| Formula | Symmetry | Method | Calculated band gap [eV] |
|---|---|---|---|
| monoclinic Rb2SrCeS4 | P2/m | HSE | 2.0 |